{"formula": "Ti-Ru compound Ti2Ru7", "sg": "No. 69", "case": "+1.5% strain along the [001] axis, no transverse cell relaxation", "xc": "HSE06 hybrid DFT", "DOS within ~0.2 eV of EF [states/eV per atom]": 0.849, "strain energy Es [meV/atom]": 3.553, "tension-positive uniaxial stress [GPa]": 5.258}
{"formula": "V-Mo-Ni compound VMoNi8", "sg": "No. 83", "xc": "DFT (PBEsol)", "DOS within ~0.2 eV of EF [states/eV per atom]": 1.181}
{"formula": "Ru-Pd-Ni compound Ru4Pd4Ni", "sg": "No. 139", "case": "uniaxial strain ε = +2% along [001]", "xc": "r2SCAN meta-GGA", "DOS within ~0.2 eV of EF [states/eV per atom]": 1.447, "strain energy Es [meV/atom]": 3.998, "tension-positive uniaxial stress [GPa]": 4.719}
{"formula": "Ni6AgCu", "sg": "C2/m", "xc": "DFT (PBEsol)", "DOS within ~0.2 eV of EF [states/eV per atom]": 1.315, "spin polarization near EF [%]": -69.65, "largest local magnetic moment (spin contribution) [μB]": 0.545}
{"formula": "BaLaTi2S5 (barium lanthanum titanium sulfide)", "sg": "No. 123", "xc": "HSEsol", "DOS within ~0.2 eV of EF [states/eV per atom]": 0.241}
{"formula": "Ni3In2Te2 (nickel indium telluride)", "sg": "No. 12", "case": "ε_biax = +1% in the (100) plane", "xc": "DFT (PBEsol)", "DOS within ~0.2 eV of EF [states/eV per atom]": 0.495, "strain energy Es [meV/atom]": 1.337, "direction-averaged in-plane stress σip (positive for tension) [GPa]": 1.164}
{"formula": "TaC (tantalum carbide)", "sg": "No. 186", "case": "with the lattice vectors of TaN", "xc": "DFT (PBEsol)", "DOS within ~0.2 eV of EF [states/eV per atom]": 0.745}
{"formula": "α-Ta", "xc": "PBEsol+SOC", "DOS within ~0.2 eV of EF [states/eV per atom]": 1.374, "average vF [10⁵ m/s]": 5.899}
{"formula": "NiAs-type VS", "xc": "DFT-LDA", "DOS within ~0.2 eV of EF [states/eV per atom]": 0.778, "average vF [10⁵ m/s]": 3.523}
{"formula": "Ag2TcFCl5", "sg": "No. 107", "case": "with the lattice vectors of K2TcFCl5", "xc": "r2SCAN+SOC", "DOS within ~0.2 eV of EF [states/eV per atom]": 0.889}
{"formula": "La-Mg-Al compound LaMgAl4", "sg": "No. 216", "xc": "HSE06 hybrid DFT", "DOS within ~0.2 eV of EF [states/eV per atom]": 0.776}
{"formula": "Zr2CoPd3Ge3 (zirconium cobalt palladium germanide)", "sg": "No. 38", "xc": "r2SCAN meta-GGA", "DOS within ~0.2 eV of EF [states/eV per atom]": 0.606}
{"formula": "Hf2TaCoSi4 (hafnium tantalum cobalt silicide)", "sg": "No. 25", "xc": "r2SCAN meta-GGA", "DOS within ~0.2 eV of EF [states/eV per atom]": 0.466}
{"formula": "Bi5As4Te", "sg": "Immm", "case": "at 3 GPa", "xc": "r2SCAN meta-GGA", "DOS within ~0.2 eV of EF [states/eV per atom]": 0.339}
{"formula": "Ru-Ni compound Ru5Ni3", "sg": "No. 65", "xc": "r2SCAN meta-GGA", "DOS within ~0.2 eV of EF [states/eV per atom]": 1.213}
{"formula": "Sc-Rh-Al compound ScRh4Al3", "sg": "No. 47", "xc": "DFT (PBEsol)", "DOS within ~0.2 eV of EF [states/eV per atom]": 0.282}
{"formula": "Sc4Te3Se", "sg": "No. 65", "xc": "rVV10", "DOS within ~0.2 eV of EF [states/eV per atom]": 0.693}
{"formula": "epsilon-NbN", "sg": "No. 194", "xc": "HSE06 hybrid DFT", "DOS within ~0.2 eV of EF [states/eV per atom]": 0.407}
{"formula": "Mn-Fe-Pd compound MnFe5Pd2", "sg": "No. 139", "xc": "DFT (PBEsol)", "DOS within ~0.2 eV of EF [states/eV per atom]": 1.075, "spin polarization near EF [%]": -50.03, "largest local magnetic moment (spin contribution) [μB]": 3.212, "magneto-crystalline anisotropy energy per atom (positive values indicate an easy axis) [meV/atom]": -0.066, "magnetocrystalline anisotropy constant K (K > 0 for an easy axis) [MJ/m³]": -0.844, "orbital contribution to the magnetic moment of the most magnetic element [μB]": 0.011}
{"formula": "Ni-Cu-Al compound Ni2CuAl4", "sg": "No. 12", "xc": "rev-vdW-DF2", "DOS within ~0.2 eV of EF [states/eV per atom]": 0.338}
{"formula": "IrMoO5 (iridium molybdenum oxide)", "sg": "No. 38", "case": "under 6 GPa", "xc": "r2SCAN meta-GGA", "DOS within ~0.2 eV of EF [states/eV per atom]": 0.236}
{"formula": "Ti5Nb4Ir", "sg": "P4/mmm", "xc": "r2SCAN meta-GGA", "DOS within ~0.2 eV of EF [states/eV per atom]": 1.461}
{"formula": "Y-Pd-Cd-Pb compound Y3Pd3CdPb2", "sg": "No. 38", "case": "with the lattice vectors of Y3Pd3Zn2Cd", "xc": "r2SCAN meta-GGA", "DOS within ~0.2 eV of EF [states/eV per atom]": 0.600}
{"formula": "UPdSb2 (uranium palladium antimonide)", "sg": "No. 129", "xc": "DFT-LDA", "remark": "not the ground state", "DOS within ~0.2 eV of EF [states/eV per atom]": 2.169, "spin polarization near EF [%]": 81.33, "largest local magnetic moment (spin contribution) [μB]": 1.566}
{"formula": "CoCu3Al4", "sg": "P4/mmm", "xc": "N12", "DOS within ~0.2 eV of EF [states/eV per atom]": 0.317, "spin polarization near EF [%]": -18.18, "largest local magnetic moment (spin contribution) [μB]": 0.411}
{"formula": "Nb2Se3 (niobium selenide)", "sg": "No. 11", "xc": "DFT (PBEsol)", "DOS within ~0.2 eV of EF [states/eV per atom]": 0.439}
{"formula": "AuNi4In", "sg": "Cmmm", "xc": "DFT (PBEsol)", "DOS within ~0.2 eV of EF [states/eV per atom]": 1.260, "polycrystalline shear modulus in the Voigt-Reuss-Hill approximation [GPa]": 53.17, "polycrystalline Young's modulus (Hill) [GPa]": 145.5, "ν_VRH": 0.368, "polycrystalline longitudinal sound velocity [km/s]": 4.662, "transverse sound velocity vt of the polycrystalline aggregate [km/s]": 2.129}
{"formula": "In2CuSn", "sg": "Fm-3m", "case": "at 4 GPa", "xc": "rSCAN", "DOS within ~0.2 eV of EF [states/eV per atom]": 0.502}
{"formula": "Cr-Rh compound CrRh4", "sg": "No. 87", "case": "ε_biax = -2% in the (001) plane", "xc": "DFT (PBEsol)", "DOS within ~0.2 eV of EF [states/eV per atom]": 1.104, "spin polarization near EF [%]": 11.49, "largest local magnetic moment (spin contribution) [μB]": 1.382, "strain energy Es [meV/atom]": 14.91, "direction-averaged in-plane stress σip (positive for tension) [GPa]": -9.245}
{"formula": "ScInCS", "sg": "P2/m", "case": "+0.5% uniaxial strain along [001]", "xc": "HSE06 hybrid DFT", "DOS within ~0.2 eV of EF [states/eV per atom]": 0.073}
{"formula": "Ta2Nb7", "sg": "C2/m", "case": "at 4 GPa", "xc": "HSE12s", "DOS within ~0.2 eV of EF [states/eV per atom]": 1.161}
{"formula": "Fe-Ni compound Fe5Ni3", "sg": "No. 139", "xc": "r2SCAN meta-GGA", "DOS within ~0.2 eV of EF [states/eV per atom]": 1.004, "spin polarization near EF [%]": -73.07, "largest local magnetic moment (spin contribution) [μB]": 3.083}